Calculated properties

polar o-phase (Pca21) ZrO2 (011) film with 8 layers of metal ions and vacuum on both sides, polar axis c, with 1 × (O added as a peroxide) on each face per 38 Å² cell, faces named by its polarization as cut
functional: one-shot HSE06 on r²SCAN+rVV10 orbitals and geometries
remark: not checked against measurements; the film left that phase as it relaxed, and what it became depends on the search; the bare film is only metastable
energy of the peroxide-bearing film minus that of the bare film and the O2 consumed, per added O: -0.652 eV

polar o-phase (Pca21) Hf0.5Zr0.5O2 (011) film with 8 layers of metal ions and vacuum on both sides, polar axis c, Hf and Zr in alternate planes, with 1 × (O added as a peroxide) on each face per 37 Å² cell, faces named by its polarization as cut
functional: r²SCAN on r²SCAN+rVV10 geometries
remark: not checked against measurements; the film left that phase as it relaxed, and what it became depends on the search; the bare film is only metastable
energy of the peroxide-bearing film minus that of the bare film and the O2 consumed, per added O: -0.757 eV

isolated slab with 6 metal-atom layers built from bulk antipolar Pbca HfO2 in the (100) orientation, indexed on a 10.0 × 5.2 × 5.0 Å cell, with 2 × (O replaced by 2 F) on each face per 26 Å² cell
functional: LDA on r²SCAN+rVV10 geometries
remark: not checked against measurements; the bare film is only metastable
oxygen-to-fluorine substitution energy of the bare film per O replaced by 2 F (reactant HF, byproduct H2O, negative if favorable): -2.617 eV